PbFAt, Ag substitutional on Pb in a sheet, substitution level 1/8 / r2SCAN / substitution energy: 2.17 eV
LaPdIn4Ga2 (P4/mmm), Mg substituting for In, 1 in 16 / rev-vdW-DF2 (remark: doubtful: it includes the strain energy of another functional's geometry) / substitution energy: -0.41 eV
ordered Hg0.375Zn0.625S0.5Te0.5 (Pm), Cl substitutional on Te (site 4 of 4), substitution level 1/8 / PBEsol / substitution energy: 0.02 eV
A15 V3Au, Zn substitutional on Au, substitution level 1/8 / HSE06 / substitution energy: -0.07 eV
Co2Pt5Ni5 (C2/m), Ag substitutional on Pt (next to 8 Ni and 4 Pt), substitution level 1/15 / r2SCAN / substitution energy: 0.85 eV
ordered In0.6Al0.4P0.6Sb0.4 (Cm), N substitutional on P (site 3 of 3), substitution level 1/9 / PBEsol / substitution energy: 0.44 eV
HfSi2 (C2/c), Ca substituting for Hf, 1 in 10 / MACE-MPA-0 (machine-learned potential) / substitution energy: 2.07 eV
HfGe3Si2N8 (C2/m), As substitutional on N (next to 1 Ge, 1 Hf and 2 Si), substitution level 1/16 / r2SCAN (remark: doubtful) / substitution energy: 3.89 eV
PdCoO2 delafossite, As substitutional on O, substitution level 1/14 / r2SCAN / substitution energy: 5.18 eV
moganite (silicon dioxide), Yb substitutional on Si (site 2 of 2), substitution level 1/12 / GAM (remark: doubtful: it includes the strain energy of another functional's geometry) / substitution energy: 5.48 eV
Mg3Zn4O7 (C2), N substitutional on O (site 3 of 4), substitution level 1/14 / SevenNet-l3i5 (machine-learned potential) / substitution energy: 4.88 eV
Sr3GeO5 (I4/mcm), Ga substitutional on Ge, substitution level 1/4 / PBEsol / substitution energy: 1.42 eV
L21 Co2FeAl, Ti substitutional on Co, substitution level 1/16 / PBEsol (remark: doubtful) / substitution energy: 0.76 eV
LiLuPdGe (F-43m), Ca substituting for Lu, 1 in 8 / PET-OMAD-S (machine-learned potential) / substitution energy: 0.32 eV
Bi2STeCl2 (P3m1), I substitutional on Cl (site 1 of 2), substitution level 1/8 / rVV10 / substitution energy: 0.59 eV
HfSn3S3Se5 (P3m1), As substitutional on S (site 3 of 3), substitution level 1/9 / HSE06+D3(BJ) (remark: doubtful: it includes the strain energy of another functional's geometry) / substitution energy: 2.23 eV
ordered MgS0.25Te0.75 (Pmn2_1), O substitutional on S, substitution level 1/4 / PBEsol / substitution energy: -1.69 eV
La10Ge3As3 (P-62m), Si substituting for Ge, 1 in 6 / MACE-MPA-0 (machine-learned potential) / substitution energy: 0.37 eV
Pt2Ag (I4/mmm), Au substitutional on Pt, substitution level 1/18 / PET-OMat-S (machine-learned potential) / substitution energy: 0.00 eV
TiRuP (P31m), As substitutional on P (next to 6 Ru and 3 Ti), substitution level 1/9 / MS0 (remark: doubtful: it includes the strain energy of another functional's geometry) / substitution energy: 0.69 eV
ordered In0.75Al0.25P0.625Sb0.375 (Pm), Ru substitutional on In (site 5 of 6), substitution level 1/12 / PBEsol / substitution energy: 1.37 eV
Zr5Te6 (P-3m1), Lu substitutional on Zr (site 1 of 4), substitution level 1/15 / PET-OMat-S (machine-learned potential) / substitution energy: -0.22 eV
HgZn2S2Te (P3m1), Sb substituting for Te (next to 4 Zn), 1 in 8 / PBEsol / substitution energy: 1.16 eV
D022 TaPd3 (I4/mmm), Ca substituting for Pd (site 2 of 2), 1 in 27 / HSE06 / substitution energy: 2.85 eV
ordered Hg0.5Zn0.5S0.75Te0.25 (Pm), Al substitutional on Zn (site 2 of 4), substitution level 1/8 / LDA / substitution energy: -0.01 eV
RbScTe2 (R3m), Sb substitutional on Te (site 2 of 2), substitution level 1/14 / PBEsol (remark: doubtful) / substitution energy: 1.75 eV
NiGaF6 (R-3), Zn substitutional on Ga, substitution level 1/4 / PBEsol / substitution energy: 2.25 eV
chalcopyrite zinc tin phosphide (I-42d), Mg substitutional on Zn, substitution level 1/8 / PET-MAD-S 1.6 (machine-learned potential) / substitution energy: -0.39 eV
Ta5VSn2 (P-4m2), Mn substituting for V, 1 in 4 / r2SCAN (remark: doubtful: the cells may be in different spin or electronic states, so their differences needn't come from the stated change) / substitution energy: 0.02 eV
η2-AlCu (C2/m), Hg substituting for Al (next to 5 Al and 6 Cu), 1 in 15 / AM05 (remark: doubtful: it includes the strain energy of another functional's geometry) / substitution energy: 0.64 eV
SrNbNO2 (P4mm), La substituting for Sr, 1 in 8 / BEEF-vdW / substitution energy: -0.54 eV
MnAgIn2Te4 (I-42m), Fe substitutional on Mn, substitution level 1/4 / r2SCAN / substitution energy: 0.85 eV